monoclinic indium aluminum arsenide In<sub>2</sub>AlAs<sub>3</sub> (space group No. 9), (010) surface plane, 6.4 Å thick film by DFT (PBEsol) → ionization energy 5.02 eV
Ge<sub>4</sub>H, sheet, outermost H replaced by Br by DFT (PBEsol) → ionization energy 5.42 eV